N12 gives Li7Mg5Ni4Ag2 (Cm) a density of states within about 0.4 eV of the Fermi energy of 0.410 states/eV per atom.

r2SCAN meta-GGA predicts that the (110) surface of IrCoCuAl (F-43m) (4.1 Å film) has a work function φ of 4.74 eV.

DFT (PBEsol) predicts that Ni4Ti2Hf2Si3Ge (Cm) has a formation enthalpy of -0.81 eV atom⁻¹.

HSE06 hybrid DFT predicts that Li substituting for Ti in Ti2AlN (P63/mmc) (1 in 16) has a density of states within about 0.4 eV of the Fermi energy of 0.299 states/eV per atom.

HSE06 hybrid DFT gives a neutral vacancy on the vanadium sublattice (v_V) (next to 2 Ru and 6 V) in RuV7 (Im-3m) (32 atoms per supercell) a density of states within about 0.4 eV of the Fermi energy of 0.914 states/eV per atom.

DFT (PBEsol) predicts that Cu5NiPt2 (P-4m2) has a C33 of 258.9 GPa, a C44 of 108.3 GPa and a ν_VRH of 0.344.

DFT (PBEsol) gives Al3ZrHfSc (Imm2) a density of states within about 0.4 eV of the Fermi energy of 0.759 states/eV per atom and an alloy formation enthalpy from the Imma parent compounds ScZr2Al3 and ScHf2Al3 of -0.140 meV per atom.

WC gives Lu4Na4Se5S3 (Cm) (remark: doubtful: it includes the strain energy of another functional's geometry) an alloy formation enthalpy from the R-3m parent compounds NaLuSe2 and NaLuS2 of 9.143 meV per atom.